Calculated properties

When an O atom (bonded to 2 Ga and 2 Zn; 2.51 Å from the defect) at interstitial H (charge -1; as H on metal; nearest metals Zn at 1.7 Å, Ga at 1.8 Å, Zn at 2.2 Å, Ga at 2.9 Å and Ga at 3.1 Å) in InGaZnO₄ (amorphous, low density, 5.53 g/cm³) is calculated with HSE06 on r²SCAN geometries (remark: such values missed their lab check; a learned potential made the glass; usually not the lowest form at this charge), the ¹⁷O quadrupole coupling constant (C_Q) is 4.43 MHz.